At the r²SCAN+SOC level, rhombohedral SrPd2In (space group #166) shows a V/N of 23.9 Å³ per atom.
At the PET-OMat-S (machine-learned potential) level, triclinic Ca2MnN3 (space group #2) shows a V/N of 13.5 Å³ per atom.
At the GGA-PBEsol level, orthorhombic NbTaMo7 (space group #42) shows a V/N of 15.8 Å³ per atom.
According to GGA-PBEsol, tetragonal Ti2CrRh (space group #123) has a V/N of 13.8 Å³ per atom.
According to HSE, triclinic Be2GeSiAs3P (space group #1) has a V/N of 18.6 Å³ per atom.
At the r²SCAN level, monoclinic Ni3AgSn3 (space group #8) shows a V/N of 17.2 Å³ per atom.
At the GGA-PBEsol level, Al3GaAs4 (space group P-43m) shows a V/N of 22.9 Å³ per atom.
At the PET-OMat-S+D3(BJ) (machine-learned potential) level, rhombohedral Cs3Ag3AsP (space group #160) shows a V/N of 31.9 Å³ per atom.
At the LDA level, InAl4Sb5 (space group Imm2) shows a V/N of 29.2 Å³ per atom.
According to r²SCAN, rhombohedral CuSnO3 (copper stannate) (space group #148) has a V/N of 11.3 Å³ per atom.
At the PET-OMat-S (machine-learned potential) level, cubic TaW (space group #227) shows a V/N of 17.1 Å³ per atom.
According to GGA-PBEsol, rhombohedral ScGa2CrO6 (space group #146) has a V/N of 10.2 Å³ per atom.